zincblende BN, vanadium replacing B, net magnetization 2 μB (q = 0), 3 μB (q = -1) by HISS (remark: such barriers missed their lab check, and real ones can be far lower) => Marcus capture barrier (electron capture at charge 0) 0.01 eV